DFT results

- Zr<sub>2</sub>ON<sub>2</sub> [C2/m]: DFT-r2SCAN volume 12.2 Å³ per atom